Calculated properties

crystal & case & method & remark & result \\
\hline
near-interface O vacancy with 2 N substituted for 2 O beside it, for amorphous HfO2 on amorphous SiO2 & 0.3 Å into the a-HfO2 from interface 1 & r2SCAN & one site in one model; a lower structure may be missing; includes a wider rearrangement of the stack; not checked against measurements & ΔE_pass vs. gas-phase N2 and O2 molecules, negative if exothermic, EF at the mid-gap of a-HfO2 5.80 eV \\
near-interface O vacancy with 2 N substituted for 2 O beside it, for amorphous Al2O3 on amorphous SiO2 & 1.2 Å into the a-Al2O3 from interface 1 & r2SCAN & one site in one model; a nearby site is lower; a lower state of another sort isn't counted; includes a wider rearrangement of the stack; a lower structure may be missing; not checked against measurements & ΔE_pass vs. gas-phase N2 and O2 molecules, negative if exothermic, EF at the mid-gap of a-Al2O3 5.92 eV \\
O vacancy with 2 N in place of 2 O beside it near the interface of amorphous Al2O3 on β-Ga2O3(-201) & 1.1 Å deep, β-Ga2O3 side of interface 1 & HISS & one site in one model; the defect moves or rebonds away from this site; includes a wider rearrangement of the stack; a broken-symmetry spin state; not checked against measurements & passivation reaction energy (negative if exothermic) exchanging atoms with N2 molecules and O2 molecules (Fermi level at mid-gap of β-Ga2O3) 9.28 eV \\